| compound | symmetry | functional | formation energy [eV per atom] |
|---|---|---|---|
| Hg₂Sn₂AsSb₃ | C2 | PBEsol | 0.04 |